DFT results

## aqueous [Cu(C7H6N2)(H2O)5]²⁺, octahedral, doublet, ligand bound by 1 ring N, protonated at ring N; ligand, in any protonation state: benzimidazole
B3LYP-D4/C-PCM with 12 explicit outer waters results
Cu–N(ligand ring) bond length (mean): 1.997 angstrom
average Cu–O distance to the coordinated water molecules: 2.190 angstrom
number of solute–H···OH₂ hydrogen bonds to the outer waters: 10
H-bond count with outer waters (solute as acceptor): 3